DFT results

Sr2YSnN3 (P21/m)
functional: r2SCAN meta-GGA
cell volume per atom: 18.4 A^3/atom